Simulation summary

| compound | symmetry | case | theory | remark | net magnetization [μ_B/atom] |
|---|---|---|---|---|---|
| Ta-Nb-Rh compound Ta3Nb4Rh | - | thin (110)-oriented layer, ~9 Å thick, outermost Nb replaced by V | r2SCAN | - | 0.57 |
| silver chromium telluride AgCrTe2 | R-3m | (11-20) surface plane, slab thickness = 7.9 Å | LDA | - | 0.76 |
| Cr-Fe-Ir compound Cr3Fe2Ir4 | Immm | - | vdW-DF | not the ground state; doubtful | 0.63 |
| dysprosium nickel silicide DyNi2Si2 | I4/mmm | - | MGGAC | - | 1.03 |
| Eu-Ir-Sn compound EuIrSn2 | Cmcm | - | HISS | - | 1.77 |
| cesium chromium telluride Cs4CrTe4 | I-42m | (1 1 0) surface plane, slab thickness = 21.2 Å | BEEF-vdW | - | 0.22 |
| Sc4ZrTaCo6 | I4/mmm | - | PBEsol | - | 0.21 |
| Nb-Ru compound Nb2Ru | - | thin (001)-oriented layer, ~10 Å thick, outermost Nb replaced by V | PBEsol+SOC | - | 0.74 |
| Mn2Co2SiGe | P-6m2 | - | r2SCAN | - | 1.20 |
| manganese beryllium selenide MnBeSe2 | P-4m2 | - | HSE03 | - | 1.25 |
| NdP | Fm-3m | (001) surface, 5.8 Å film | PBEsol | - | 1.50 |
| Fe2Mo | P63/mmc | - | PBEsol | doubtful | 0.38 |